HCl/Si(100) at a coverage of 6.8 HCl per nm² (starting from the clean p(2×2) buckled-dimer surface), recoil ejection of H from the surface, primary knock-on atom H, 1.87 Å deeper than the outermost atom, 1 H–Si bond to the slab, directed along the normal toward vacuum, 1.18 nm² cell, 0 K
functional: RPBE on r²SCAN geometries
remark: the same calculation in r2SCAN missed its lab check on differences between elements' cohesive energies
E_removal (neutral H to infinite separation, unrelaxed): 3.26 eV

hydroxylated monoclinic HfO2(001), with 7.6 bridging OH per nm², then modified (added HCl: 5.7 per nm²), recoil ejection of Cl from the surface, kick along the outward normal to the Cl atom, which has no covalent bonds to the surface and is outermost, 1.06 nm² cell at 0 K
functional: RPBE on r²SCAN geometries
remark: not checked against measurements; it's an ion on the surface but leaves neutral, so this includes moving an electron
E_removal (neutral Cl to infinite separation, unrelaxed): 5.10 eV